Relaxed structures from a DFT study of the ligand transfer F* + TiCl4 → Cl* + TiFCl3, which hands Cl to a top Hf atom (originally bonded to 6 F) on HfF4(100)

They can include metastable forms and reference structures, such as a clean host or a free molecule. Learned potentials proposed many of the starting structures, and made any amorphous part.

A slab (Cl4F128Hf32Ti), relaxed in r2SCAN+rVV10 with the first 54 atoms held:
165
Lattice="12.5099 0 0 -3.1301 12.1119 0 0 0 30" pbc="T T F"
F 6.862 3.337 6
F -0.847 4.198 6.009
F -0.958 9.393 6
F 3.844 10.254 6.009
F 12.185 1.041 6.611
F 3.534 3.062 6.595
F 4.365 7.097 6.611
F 8.224 9.118 6.595
F 9.27 5.714 6.898
F 1.45 11.769 6.898
F 7.005 0.626 7.086
F -0.815 6.682 7.086
F 9.272 3.13 7.294
F 1.452 9.186 7.294
Hf 7.364 2.529 7.61
Hf 10.753 4.718 7.566
Hf -0.456 8.585 7.61
Hf 2.933 10.774 7.566
F 1.586 2.205 8.095
F 6.276 8.261 8.095
F 4.196 5.037 8.199
F 8.885 11.093 8.199
F 5.468 2.561 8.308
F 10.158 8.617 8.308
F 11.482 2.902 8.389
F 3.661 8.958 8.389
Hf -0.117 1.059 8.47
Hf 3.429 3.119 8.461
Hf 4.573 7.115 8.47
Hf 8.118 9.175 8.461
F 7.421 4.031 8.985
F -0.319 5.206 9.028
F -0.399 10.087 8.985
F 4.371 11.262 9.028
F 1.973 4.347 9.243
F 6.662 10.404 9.243
F 10.512 0.708 9.254
F 3.602 1.217 9.28
F 8.157 1.512 9.276
F 6.129 6.044 9.302
F 2.691 6.764 9.254
F 8.292 7.274 9.28
F 0.337 7.568 9.277
F -1.691 12.1 9.302
F 9.638 5.04 9.384
F 1.818 11.096 9.384
F 0.243 1.979 10.409
F 4.248 3.604 10.396
Hf 7.881 5.522 10.368
Hf 1.084 5.927 10.354
F 4.932 8.034 10.409
F 8.938 9.661 10.396
Hf 0.06 11.578 10.368
Hf 5.774 11.983 10.354
F 7.159 0.308 11.415
F 0.609 4.202 11.445
F 6.291 4.6 11.407
F 2.778 5.4 11.414
F -0.663 6.365 11.414
F -1.544 10.658 11.411
F 7.463 11.457 11.43
F 4.66 0.403 11.496
F 2.285 0.919 11.517
F 9.439 1.515 11.51
F 8.667 3.914 11.466
F 9.358 6.439 11.509
F 6.981 6.985 11.512
F 1.621 7.568 11.521
F 0.825 9.967 11.459
F 5.302 10.261 11.467
Hf 0.918 2.272 12.333
Hf 4.389 4.428 12.308
F 4.693 6.447 12.338
Hf 5.605 8.325 12.336
Hf 9.074 10.482 12.316
F -0.004 0.389 12.361
F 2.789 3.081 12.359
F 7.47 9.143 12.369
F 5.174 2.573 12.724
F 11.424 2.568 12.707
F 3.612 8.634 12.72
F 9.854 8.624 12.74
F 2.504 10.813 13.03
Hf 5.952 0.714 13.11
F 7.562 2.051 13.107
Hf 9.434 2.866 13.121
F 10.349 4.75 13.088
Hf 10.659 6.766 13.12
F -0.27 8.128 13.098
Hf 1.61 8.928 13.124
F 0.899 3.623 13.913
F 5.711 4.762 13.91
F -0.199 5.8 13.938
F -2.123 10.81 13.918
F 4.021 0.511 13.992
F 9.732 0.95 14.001
F 1.625 1.22 14.022
F 8.098 4.181 14.012
F 3.188 4.912 13.963
F 8.726 6.579 13.987
F 1.929 7.058 14.038
F 6.309 7.269 14.016
F 5.602 9.654 13.974
F 0.257 10.235 14.025
F 7.865 10.927 14.023
F 4.445 11.807 13.951
F 6.067 1.456 15.027
F 10.183 3.165 15.041
F 2.36 9.314 15.021
Hf 1.453 5.264 15.077
Hf 7.172 5.688 15.085
F -1.736 7.5 15.066
Hf 6.097 11.335 15.071
Hf -0.672 11.737 15.091
F 2.303 3.639 16.019
F 8.292 0.791 16.123
F -0.169 4.429 16.114
F 5.393 6.007 16.137
F -2.461 12.099 16.101
F 6.76 3.926 16.182
F 8.934 5.21 16.189
F 0.531 6.83 16.175
F 6.968 9.761 16.197
F -1.132 9.954 16.204
F 4.539 10.471 16.217
F 1.059 11.27 16.213
F 2.812 1.161 16.419
F 2.81 6.023 16.43
F 7.537 7.226 16.369
F 10.551 0.023 16.463
Hf 6.864 2.025 16.978
Hf 10.484 4.095 16.962
Hf -0.905 8.041 16.996
Hf 2.628 10.169 16.982
F 11.56 2.269 17.074
F 4.866 2.444 17.07
F 3.46 8.275 17.06
F 9.575 8.357 17.238
F 6.188 0.09 17.329
F 8.805 2.897 17.258
F 0.934 8.997 17.274
F 10.924 6.094 17.36
Hf 12.036 0.455 17.807
Hf 4.266 6.527 17.816
Hf 2.885 2.69 17.867
F 5.705 8.021 17.899
Hf 7.647 8.773 17.861
F 8.935 10.558 18.001
F 3.902 4.508 18.083
F 1.286 1.174 18.385
F 1.42 3.749 18.482
F 6.856 2.241 18.841
F 10.644 3.955 18.822
F 5.975 5.749 18.815
F 2.766 10.118 18.848
F -0.924 8.192 18.869
F 7.934 7.288 19.162
F 6.849 9.895 19.159
F 11.066 0.673 19.391
F 3.629 1.988 19.447
Cl 3.171 6.949 19.816
Ti 6.897 5.958 20.511
Cl 8.845 5.137 20.959
Cl 5.614 4.453 21.41
Cl 6.473 7.69 21.736

A slab (Cl4F128Hf32Ti), relaxed in r2SCAN+rVV10 with the first 54 atoms held:
165
Lattice="12.5099 0 0 -3.1301 12.1119 0 0 0 30" pbc="T T F"
F 6.862 3.337 6
F -0.847 4.198 6.009
F -0.958 9.393 6
F 3.844 10.254 6.009
F 12.185 1.041 6.611
F 3.534 3.062 6.595
F 4.365 7.097 6.611
F 8.224 9.118 6.595
F 9.27 5.714 6.898
F 1.45 11.769 6.898
F 7.005 0.626 7.086
F -0.815 6.682 7.086
F 9.272 3.13 7.294
F 1.452 9.186 7.294
Hf 7.364 2.529 7.61
Hf 10.753 4.718 7.566
Hf -0.456 8.585 7.61
Hf 2.933 10.774 7.566
F 1.586 2.205 8.095
F 6.276 8.261 8.095
F 4.196 5.037 8.199
F 8.885 11.093 8.199
F 5.468 2.561 8.308
F 10.158 8.617 8.308
F 11.482 2.902 8.389
F 3.661 8.958 8.389
Hf -0.117 1.059 8.47
Hf 3.429 3.119 8.461
Hf 4.573 7.115 8.47
Hf 8.118 9.175 8.461
F 7.421 4.031 8.985
F -0.319 5.206 9.028
F -0.399 10.087 8.985
F 4.371 11.262 9.028
F 1.973 4.347 9.243
F 6.662 10.404 9.243
F 10.512 0.708 9.254
F 3.602 1.217 9.28
F 8.157 1.512 9.276
F 6.129 6.044 9.302
F 2.691 6.764 9.254
F 8.292 7.274 9.28
F 0.337 7.568 9.277
F -1.691 12.1 9.302
F 9.638 5.04 9.384
F 1.818 11.096 9.384
F 0.243 1.979 10.409
F 4.248 3.604 10.396
Hf 7.881 5.522 10.368
Hf 1.084 5.927 10.354
F 4.932 8.034 10.409
F 8.938 9.661 10.396
Hf 0.06 11.578 10.368
Hf 5.774 11.983 10.354
F 7.151 0.309 11.398
F 6.284 4.601 11.421
F 2.772 5.401 11.429
F -0.669 6.375 11.402
F -1.534 10.649 11.412
F 7.467 11.453 11.412
F 4.663 0.398 11.501
F 2.282 0.91 11.523
F 9.441 1.509 11.521
F 8.668 3.917 11.459
F 0.602 4.208 11.464
F 9.351 6.449 11.505
F 6.974 6.976 11.52
F 1.614 7.573 11.51
F 0.849 9.975 11.463
F 5.297 10.26 11.45
F -0.005 0.392 12.339
Hf 0.911 2.272 12.336
F 2.777 3.074 12.332
Hf 4.38 4.425 12.317
Hf 5.603 8.328 12.33
Hf 9.076 10.484 12.309
F 4.68 6.447 12.355
F 7.473 9.139 12.363
F 11.424 2.579 12.725
F 3.604 8.634 12.705
F 9.856 8.63 12.749
F 5.162 2.576 12.751
Hf 5.968 0.71 13.098
F 7.551 2.074 13.077
Hf 9.426 2.874 13.127
F 10.338 4.758 13.084
Hf 10.657 6.77 13.11
F -0.269 8.135 13.103
Hf 1.615 8.922 13.129
F 2.523 10.81 13.08
F 5.679 4.787 13.938
F -0.183 5.785 13.893
F 5.584 9.667 13.927
F -2.125 10.828 13.924
F 4.492 11.834 13.908
F 4.034 0.536 13.994
F 9.735 0.991 14.031
F 1.607 1.207 14.022
F 0.916 3.589 13.969
F 8.071 4.203 13.999
F 3.162 4.816 14.002
F 8.714 6.589 13.988
F 1.923 7.029 13.993
F 6.293 7.284 14.031
F 0.276 10.262 13.994
F 7.865 10.977 13.963
F 6.122 1.422 15.021
F 10.134 3.209 15.05
Hf 1.421 5.279 15.083
Hf 7.157 5.71 15.086
F -1.714 7.447 15.052
F 2.339 9.249 15.06
Hf 6.116 11.317 15.066
Hf -0.65 11.743 15.077
F 7.028 9.737 16.017
F -0.278 4.482 16.098
F -1.056 9.952 16.14
F 4.514 10.446 16.148
F 8.334 0.739 16.161
F 6.725 3.91 16.166
F 8.879 5.228 16.202
F 2.909 6.105 16.231
F 5.424 6.055 16.213
F 0.526 6.814 16.198
F 1.082 11.297 16.215
F -2.388 12.057 16.202
F 2.054 3.733 16.33
F 10.616 0.019 16.44
F 2.805 1.222 16.357
F 7.554 7.251 16.387
Hf 6.903 1.998 16.951
F 4.873 2.307 16.988
Hf 10.415 4.14 16.975
Hf -0.936 8.068 16.992
F 9.569 8.515 17.043
Hf 2.63 10.173 17.003
F 11.45 2.311 17.112
F 8.771 2.885 17.224
F 3.6 8.334 17.246
F 6.235 0.063 17.349
F 0.951 8.976 17.269
F 10.862 6.146 17.393
F 4.147 4.434 17.737
Hf 12.034 0.501 17.808
Hf 4.219 6.484 17.827
Hf 7.633 8.815 17.849
Hf 3.047 2.648 17.878
F 8.9 10.621 18.132
F 5.872 7.645 18.159
F 1.203 1.559 18.265
F 6.436 10.15 18.521
F 2.382 6.455 18.703
F 6.784 2.272 18.802
F 10.419 4.002 18.842
F -1.005 8.324 18.845
F 2.673 10.138 18.875
F 3.719 1.546 19.241
F 2.206 3.907 19.193
F 8.286 7.979 19.401
F 11.223 0.766 19.471
Cl 4.727 5.844 20.137
Cl -0.061 5.476 20.331
Ti 2.098 5.599 20.559
Cl 2.215 7.53 21.563
Cl 2.544 4.202 22.172
